InGaAl3Sb5 (Imm2), (010) surface, 4.4 Å film / mBEEF / ionization potential (IP) 5.27 eV
KAuS3 (C2/c, No. 15), (001) face, 6.9 Å thin film / PBEsol / ionization potential (IP) 4.82 eV
AgTlI2 (I4/mcm, No. 140), (101) face, 11.1 Å thin film / HSE06 / ionization potential (IP) 6.28 eV
alpha-cristobalite GeO2 (P41212, No. 92), (100) face, 12.5 Å thin film / r2SCAN / ionization potential (IP) 8.52 eV
Pb5CdS6 (C2/m, No. 12), (100) face, 10.1 Å thin film / SCAN / ionization potential (IP) 5.54 eV
BiSbSeTe2, sheet / HSE06 (remark: doubtful) / ionization potential (IP) 5.50 eV
VRhSb (F-43m, No. 216), (110) face, 4.2 Å thin film / PBEsol / ionization potential (IP) 4.53 eV
In2AlAs2Sb (I-4m2), (100) surface, 10.8 Å film / HSE06 / ionization potential (IP) 5.03 eV
GaAs (P42/mnm), (100) surface, 13.8 Å film / PBEsol+D3(BJ) / ionization potential (IP) 5.07 eV; vs observed: GaAs (F-43m): ionisation energy = 5.54 eV ((100) face, average over various surface reconstructions)
InP, (100) surface slab, about 14 Å thick, with antimony in place of the outermost phosphorus / HSE06 / ionization potential (IP) 4.47 eV
hexagonal K3Bi (P63/mmc, No. 194), (0001) face, 16.3 Å thin film / r2SCAN+SOC / ionization potential (IP) 2.14 eV
LaFI2 (P63/mmc, No. 194), atomically thin sheet, 1-layer / TPSS / ionization potential (IP) 6.53 eV